DFT results

Crystal, Symmetry, System, Method, Remark, EA [eV], expt.
magnesium sulfate (MgSO4), I41/amd, "(100) facet, 9.9 Å thick", LAK, -, 2.04, -
LuInI6, C2, "ultrathin sheet, 1L nanosheet", LDA, -, 4.92, -
Sr2MgSb2, Cmc21, "(100) surface, 7.1 Å film", HSE, -, 3.27, -
gallium selenide (GaSe), C2/m, "ultrathin sheet, 1L nanosheet", HSE06+D3(BJ), -, 3.23, GaSe (phase not stated): electron affinity 3.35 eV
Ag2InBS4, I-4, "(100) surface, 5.5 Å film", r²SCAN, -, 4.28, -
Sr5S4Se, C2/m, "(100) surface, 6.1 Å film", HSE, -, 2.71, -
CsGaBiH, P3m1, "(11-20) surface, 11.3 Å film", HSE, -, 2.24, -
K2NiF4-type potassium tetrafluorozincate, -, "(100) facet, 10.2 Å thick", HSE, -, 1.10, -
lithium cadmium borate (LiCdBO3), P-1, "(001) facet, 11.0 Å thick", rVV10, -, 3.51, -
Cd2ZnTe3, C2, "(100) surface, 13.5 Å film", HSE, -, 3.65, -
CdSnS2, P63mc, "(11-20) facet, 9.9 Å thick", HSE, -, 3.53, -
InGeS3, -, "Te_S center in a sheet, with 4.17% tellurium", HISS, doubtful, 4.10, -
ordered Sn0.8Ge0.2S0.8Se1.2, Cm, "ultrathin sheet, 1L nanosheet", r2SCAN+D3(BJ), -, 5.42, -
NaBGeO4, I-4, "(100) facet, 7.2 Å thick", mBEEF, -, 2.22, -
Pb3Sn2SSe4, I4/mmm, "(100) facet, 8.5 Å thick", optPBE-vdW, -, 3.76, -
RbCaSb, P4/nmm, "(100) facet, 13.3 Å thick", r²SCAN, -, 2.18, -